When the surface step Al(C2H5)3* + RuCl4* → Al(C2H5)3Cl* + RuCl3* on the Al/Ru-terminated (110) face of RuAl is calculated with harmonic transition-state theory on rev-vdW-DF2 (remark: this method missed its lab check on barriers; a bond is so stretched that an adsorbate may be little more than its pieces; close to its periodic image, so may depend on the cell's size; the path's real top is probably higher; only an estimate, as no saddle converged; further bonds break past the saddle), the 300 °C reverse rate constant per site at unit coverages, log10(k/s⁻¹) is 5.4.
We ran harmonic transition-state theory on RPBE//rev-vdW-DF2 on the elementary step O2* → 2O* on Ru(0001) in the presence of 2.9 PF3* per nm² (1.02 nm² surface supercell) (remark: the saddle is mainly another motion than the bond's breaking) and found that its 300 °C reverse rate constant per site at unit coverages, log10(k/s⁻¹) is -18.4.
We ran harmonic transition-state theory on RPBE//rev-vdW-DF2 on the loss of one H atom from adsorbed CH3OH to the Mo(110) surface, leaving CH3O* and H*, at an iodine precoverage of 6.2 atoms per nm² (1.12 nm² surface supercell) and found that its 300 °C reverse rate constant per site at unit coverages, log10(k/s⁻¹) is 0.8.
We ran harmonic transition-state theory on rev-vdW-DF2 on dissociation of adsorbed SiH2I2 into SiH2I* and I* on the Ni/Si-terminated (111) surface of NiSi at an I precoverage of 5.2 nm⁻² (1.16 nm² surface supercell) (remark: this method missed its lab check on clean surfaces' barriers; the layer rearranges into a higher form than its reference, and a lower one may exist; an adsorbed state may be short-lived; the surface itself rearranges) and found that its 300 °C reverse rate constant per site at unit coverages, log10(k/s⁻¹) is 1.7.